First-principles data

With r2SCAN meta-GGA, we obtain for Y3Ga5 [#62] a product of resistivity and electron mean free path along the least favourable axis of 38.2 ×10⁻¹⁶ Ω m².
Calculations on CaPd2Al3 [#191] with r2SCAN meta-GGA yield a product of resistivity and electron mean free path along the least favourable axis of 22.2 ×10⁻¹⁶ Ω m².
Calculations on LaAg6Al2 [#123] with r2SCAN meta-GGA yield a product of resistivity and electron mean free path along the least favourable axis of 15.7 ×10⁻¹⁶ Ω m².
With r2SCAN meta-GGA, we obtain for Pt12CuZn3 [#123] a product of resistivity and electron mean free path along the least favourable axis of 9.24 ×10⁻¹⁶ Ω m².
Calculations on TiV3C2As2 [#156] with r2SCAN meta-GGA yield a product of resistivity and electron mean free path along the least favourable axis of 21.1 ×10⁻¹⁶ Ω m².
Calculations on lanthanum aluminum germanide (LaAlGe) [#194] with r2SCAN meta-GGA yield a product of resistivity and electron mean free path along the least favourable axis of 52.7 ×10⁻¹⁶ Ω m².
With r2SCAN meta-GGA, we obtain for MnFeIrGe [#31] a product of resistivity and electron mean free path along the least favourable axis of 23.6 ×10⁻¹⁶ Ω m².
With r2SCAN meta-GGA, we obtain for Pt3AuB [#12] a product of resistivity and electron mean free path along the least favourable axis of 15.2 ×10⁻¹⁶ Ω m².
Calculations on La5Si3C [#193] with r2SCAN meta-GGA yield a product of resistivity and electron mean free path along the least favourable axis of 63.6 ×10⁻¹⁶ Ω m².
With r2SCAN meta-GGA, we obtain for LaAu6Al4 [P-6m2] a product of resistivity and electron mean free path along the least favourable axis of 18.9 ×10⁻¹⁶ Ω m².
Calculations on Ag2SbTeSe4 [#15] with r2SCAN meta-GGA yield a product of resistivity and electron mean free path along the least favourable axis of 37.4 ×10⁻¹⁶ Ω m².
With r2SCAN meta-GGA, we obtain for LaAm5N6 [#12] a product of resistivity and electron mean free path along the least favourable axis of 33.2 ×10⁻¹⁶ Ω m² and a current spin polarization of 100 %.